Simulation summary

## Y₅Rh₂Pd (Fmmm), neutral nitrogen at an interstitial site, 32-atom host supercell, chemical potentials taken from the elemental phases
PBEsol results
remark: doubtful: it relaxed to a cell whose proportions differ from the given one's by over 8%
formation energy E_f: -2.65 eV

## Fe4PtNi, (110) film, about 8 Å thick (on the ordered crystal's own axes), with Ru for the outermost Fe
PBEsol results
DOS near E_F (about ±0.2 eV): 1.263 states/eV per atom
spin polarisation in the vicinity of the Fermi level: -10.53 %
largest on-site spin moment: 2.514 μ_B

## Cs2KIrF6 (Fm-3m)
BLYP results
electron effective mass m*: 1.96 m0

## Fe2Si (P-62m), (10-10) surface, 16.7 Å film
r2SCAN results
vacuum work function: 4.66 eV

## CdIn2O4 (I41/amd), Hf substituting for Cd, 1 in 4
HSE06 results
calculated largest gap near E_F: 2.019 eV
calculated highest occupied to lowest unoccupied eigenvalue gap: 0.000 eV

## YSiO (R3̄m)
PBEsol results
remark: doubtful
electron effective mass m*: 0.72 m0

## ScIrGa2 (P21/m), (001) surface, 14.4 Å film
BEEF-vdW results
remark: doubtful: it includes the strain energy of another functional's geometry
γ_surf: 1.21 J/m²

## CsCl-type LaTl (Pm-3m), (110) surface, 5.5 Å film
PBEsol results
γ_surf: 0.79 J/m²